Simulation summary

Within HSE03, the (11-20) InAl3As2Sb2 surface [P3m1] (10.6 Å slab) is found to have an E_vac − E_CBM of 3.78 eV.

the (11-20) Mg2Zn3Se4Te surface [R3m] (6.2 Å slab) was studied in HSE, where its E_surf equals 0.35 J/m^2.

Within r²SCAN, BaIrRhO6 [P312] (remark: doubtful: the average over energy may be far from the value at the Fermi level itself, and can even change the other way) is found to have a D(E) averaged from about 0.4 eV below to about 0.4 eV above EF of 0.553 states/eV per atom.

Within DFT-LDA, Ag2CdSnS3Se [Cm] is found to have a ΔHf of -0.37 eV per atom.

Sn3GeO8 [Immm] was studied in HSE, where its unit cell dimension a equals 6.224 Å, its b equals 6.607 Å, its unit-cell parameter c equals 6.624 Å, its mass per unit volume equals 6.788 g/cc, its average nearest-neighbor distance equals 1.959 Å and its minimum nearest-neighbour distance equals 1.906 Å.

Cd_La in orthorhombic LaTiO3 (12.5% Cd substitution) was studied in r²SCAN, where its unit cell dimension a equals 5.560 Å, its b equals 7.855 Å, its unit-cell parameter c equals 5.596 Å, its ⟨d⟩ from the doped site to its 8 NNs equals 2.904 Å and its relative change in volume per atom equals -0.517 %.

Pd5S2 [C2/c] was studied in GGA-PBEsol, where its lowest zone-center optical phonon frequency (negative if imaginary) equals 59.83 cm-1.

Within HSE, K5CoPoO2 [P4/mmm] is found to have a calculated electronic gap between occupied and empty levels of 1.972 eV and a maximum site-projected spin moment of 1.912 Bohr magnetons.

Within SevenNet-l3i5+D3(BJ) (machine-learned potential), InGeS3 [P-31m] (remark: without LO-TO splitting) is found to have a maximum zone-center phonon frequency (no LO-TO splitting) of 369 cm-1.

Within optB88-vdW, Zr4C2SbAs [P-6m2] is found to have a D(E) averaged from about 0.4 eV below to about 0.4 eV above EF of 0.468 states/eV per atom.

Within GGA-PBEsol, Zr4Ti4Zn4GaSi3 [I222] is found to have a mass per unit volume of 6.279 g/cc, an average nearest-neighbor distance of 2.791 Å, a unit cell dimension a of 5.768 Å, a b of 7.716 Å, a unit-cell parameter c of 11.55 Å and a mean interatomic distance between gallium and its 12 nearest neighbouring atoms of 2.846 Å.

Within HSE, the (10-10) Ag5Se surface [P-62m] (17.5 Å slab) (remark: doubtful: it includes the strain energy of another functional's geometry) is found to have an E_surf of 0.47 J/m^2.

the (11-20) WRuNiSi3 surface [R3m] (3.9 Å slab) was studied in r2SCAN+rVV10 (remark: doubtful: it includes the strain energy of another functional's geometry), where its E_surf equals 2.14 J/m^2.

Nb2VAu2 [I4/mmm] was studied in DFT-LDA, where its D(E) averaged from about 0.4 eV below to about 0.4 eV above EF equals 0.742 states/eV per atom.

Within MACE-MPA-0 (machine-learned potential), neutral Vac_Mo (site 2 of 2) in Mo2Rh5Co [Amm2] (32-atom cell, chemical potentials of the pure elements) is found to have an E_form of 2.64 eV.

BaSrS12 [C2] was studied in r²SCAN, where its atomic volume equals 27.5 Å³ per atom.

Within GGA-PBEsol, the (10-11) CoAs2O6 surface [P-31m] (6.1 Å slab) (remark: not the ground state) is found to have an IP of 6.04 eV.

Within r²SCAN, Te_Zn in chalcopyrite ZnGeAs2 (sublattice concentration 1/8) is found to have a calculated width of the largest electronic gap close to EF of 0.245 eV and a calculated electronic gap between occupied and empty levels of 0.245 eV. In experiments on undoped ZnGeAs2 (chalcopyrite, I-42d), the band gap is 1.15 eV (at Γ).

Cu_Cd (site 4 of 5) in Cd5HgSe6 [Cm] (sublattice concentration 1/15) was studied in GGA-PBEsol (remark: doubtful), where its total spin moment per cell equals 0.234 Bohr magnetons and its maximum site-projected spin moment equals 0.064 Bohr magnetons.

Au_Zn (site 3 of 5) in Zn15In [P-6m2] (sublattice concentration 1/45) was studied in SG4 (remark: doubtful: it includes the strain energy of another functional's geometry), where its ΔE_sub equals -0.70 eV.

Within DFT-LDA, Ge substituting for Pb (site 4 of 4) in Pb4Sn2S3Se3 [P1] (1 in 8) (remark: doubtful: it includes the strain energy of another functional's geometry) is found to have a ΔE_sub of 0.72 eV.

the (11-20) KNaTeBr6 surface [P312] (7.3 Å slab) was studied in DFT-LDA, where its IP equals 6.63 eV.

Within SCAN+rVV10, a slab model of the (110) surface of Pd8In (≈12-Å-thick layer, film plane {100} in the underlying cubic frame, outermost Pd exchanged for Pt) is found to have a calculated E_gap of 0.00 eV.

Cd6SSe4Te [Cm] was studied in r²SCAN, where its calculated width of the largest electronic gap close to EF equals 0.874 eV and its calculated electronic gap between occupied and empty levels equals 0.874 eV.